amorphous SiO2 with a surface OH density of 4.1 nm⁻², band of the O-H stretch of hydrogen-bonded OH bonded to Si (the highest in wavenumber of 3 such; one mode per cell) at the reacting site before the step O-H* + HfCl4 → O-HfCl3* + HCl, 1.5 nm² surface cell | r2SCAN+rVV10 (remark: such values missed their lab check in r2SCAN+rVV10; one small patch, and a learned potential made the glass; rough for a hydrogen-bonded group) | anharmonic wavenumber (Morse estimate): 3471 cm-1